[r²SCAN] VMnFe (P3m1): DOS at EF = 0.41 per eV per atom
[r²SCAN] YZr2Ga9 (P4/mmm): yttrium 4d occupation number per atom = 2.5, band center ε_4d − EF of occupied Y states = -2.98 eV, zirconium 4d occupation number per atom = 3.3, band center ε_4d − EF of occupied Zr states = -2.85 eV, gallium 4s occupation number per atom = 1.1, band center ε_4s − EF of occupied Ga states = -6.57 eV